Calculated properties

compound; symmetry; theory; ΔE_f [eV/atom]
Ba2SrBeO4; #11; r2SCAN+rVV10; -2.88
LaBiO3; #12; DFT-r2SCAN; -2.52